compound  case  theory  remark  Ru 3d5/2 core-level shift with respect to the substrate line [eV]
bare RuAl(110) surface  surface Ru atom (bonded to H, 6 Al and 4 Ru; level with the adsorbate-free surface's top heavy atom; one of 2 alike) beside reacted Pt(MeCp)Me3 (split into C8H12Pt (on Al and Ru), CH3 (on Al and Ru) and H (on Ru)), adsorbed at an areal density of 1.00/nm²  RPBE ΔSCF on r2SCAN+rVV10 geometries  its lab check passed, but had no case like this; other products may be lower  -0.12